Computed values

Task: estimate the BEEF-vdW result for a neutral Ge_Pd center (10-fold site) in Ca₂Pd₆Ge₃ in P31m, trigonal (periodic cell with 33 atoms).
Answer: DOS within ~0.4 eV of EF 0.487 states/eV per atom

Q: What does MS-PBEl give for the (100) face of Ga₂BAs₃ in I4̄m2, tetragonal (d_slab = 5.6 Å) (remark: doubtful: it includes the strain energy of another functional's geometry)?
A: The specific surface energy is 0.68 J/m².

Task: estimate the r²SCAN result for a Na_Ca center in SrCaSi₄ in P3̄m1, trigonal (1/4 substitution).
Answer: cell length a 3.916 Å, unit-cell parameter c 10.19 Å, ⟨dNN⟩ (dopant site, 6-fold coordination) 3.062 Å and relative variation of the volume per atom 0.632 %

Q: What does PBEsol+D3 give for the (100) face of InAlSb₂ in P4̄m2, tetragonal (d_slab = 6.7 Å) (remark: doubtful: the gap is so narrow that the bands may be crossed or inverted)?
A: The theoretical band gap Eg is 0.09 eV.

Task: estimate the HSE06 result for a S_O center in Sc₃InO in R3̄m, rhombohedral (1/7 substitution).
Answer: DOS within ~0.4 eV of EF 0.576 states/eV per atom

Task: estimate the optB88-vdW result for a Se_S center in Ag₂HgGeSTe₃ in Cm, monoclinic (1/4 substitution) (remark: doubtful: it includes the strain energy of another functional's geometry).
Answer: substitution energy 0.25 eV

Q: What does HSE06@PBE give for a neutral V_O center (site 4 of 4) in Zn₂GeSi₂O₈ in P1̄, triclinic (periodic cell with 26 atoms)?
A: The theoretical maximum gap around the Fermi energy is 3.186 eV and the theoretical HOMO-LUMO gap is 3.186 eV.

Q: What does AM05 give for MgYGe in I4/mmm?
A: The DOS within ~0.2 eV of EF is 0.339 states/eV per atom, the G_VRH is 53.79 GPa, the polycrystalline Young's modulus (Hill) is 128.5 GPa, the C11 is 132.3 GPa, the C12 is 59.54 GPa and the C13 is 21.89 GPa.